With optB88-vdW//rev-vdW-DF2, we obtain for (CH3)2NNH2 on Ir(111) with 7.8 preadsorbed Cl atoms per nm² (periodic surface cell of 1.03 square nanometres) (remark: the same calculation in rev-vdW-DF2 missed its lab check on clean surfaces; the search may have missed a lower arrangement of the layer) an Ead (negative = bound) of -1.42 eV and a ΔE_ads relative to the clean surface (positive = weaker adsorption) of 0.40 eV.
Calculations on Al on Hf's site next to interstitial Cu in monoclinic HfO2 (space group P21/c) (charge +3, spin 1/2, about C1 symmetry, nucleus: O with 1 Al at 2.03 Å, 3 Hf at 2.22 to 2.70 Å and 1 Cu at 2.36 Å, 2.47 Å from the atom with the most spin) with PBEsol on HSE06 geometries yield a ¹⁷O A_iso of -12.0 MHz, an anisotropic part b of the ¹⁷O hyperfine interaction (A∥ = a_iso + 2b) of -19.5 MHz, a ¹⁷O quadrupole coupling constant of -1.62 MHz and a ∫(ρ↑ − ρ↓) dV over the atom's Voronoi cell of 0.126 electrons.
Calculations on a Zn atom (bonded to 5 O at 1.95 to 2.27 Å) in amorphous Ga-Zn oxide (Ga:Zn = 1:2) (defect-free, quenched sample 3) with r2SCAN (remark: such values missed their lab check; a learned potential made the glass) yield a ⁶⁷Zn NMR quadrupolar coupling parameter C_Q of 21.1 MHz and an EFG tensor asymmetry of 0.49.
Calculations on a metal with a share of the trapped electrons at interstitial H (charge -1; with two electrons trapped on metals) in a-In-Ga-O (cation ratio In:Ga = 1:2) with HSE06 ΔSCF on r2SCAN geometries (remark: not checked against measurements; a learned potential made the glass; some sites may ionize in a larger cell; some sites aren't minima in HSE06; most sites include a lasting rearrangement of the glass; most sites are probably less stable than at charge +1) yield a site-to-site variation (1σ) in the In 3d core-level shift across the 40 sites where the atom in question is In of 0.28 eV.
With ωB97M-V/C-PCM//B3LYP-D4, we obtain for hydrolysis of the Ge–O bond in the GeO2 cluster model Ge(OH)3-OGe(OH)3 by H2O in aqueous solution (1 further explicit water, in pure water, an alternative to the lowest path found, associative path) (remark: this method missed its lab check) a Gibbs free energy barrier at 25 °C (largest rise from the reactants or any preceding minimum) of 67.2 kJ mol⁻¹.
Calculations on polar orthorhombic (Pca21) HfO2 with Ca on 6.25% of the cation sites and Nb on 12.5% of the cation sites (stress-free, one quasi-random Hf26Nb4Ca2O64 cell) with r2SCAN+rVV10 (remark: not checked against measurements) yield a ⟨ε∞⟩ of 4.90.
With r2SCAN+rVV10, we obtain for the reaction Si-O + CH3OH → Si-OCH3 + H-O of one molecule with one Si-O bond in amorphous carbon-doped silicon oxide (SiCOH) with a methyl/Si molar ratio of one third (represented by Si30C10O55H30) (at one 1.63 Å bond picked for a low product, with the attacked Si bonded to 3 O and 1 C, and the leaving O to 2 Si at an angle of 151° to the bond, with the molecule beside it, before it reacts) (remark: the glass is a bond-switching model) a Bader charge on the attacked Si atom of 3.14 e, a q_Bader(leaving O) of -1.65 e, a Bader charge of the oxygen from the molecule of -1.20 e and an AIM charge on the hydrogen atom being transferred of 0.63 e.
Calculations on the reaction O(surface) + 1/2 S2(g) → S(surface) + 1/2 O2(g) on initially bare rutile GeO2(110), after replacing 0.9 O per nm² by S (in-plane supercell area: 1.07 nm2) with HSE06//r2SCAN+rVV10 (remark: not checked against measurements; sensitive to the slab's thickness) yield an average reaction energy from zero to this coverage of 1.63 eV.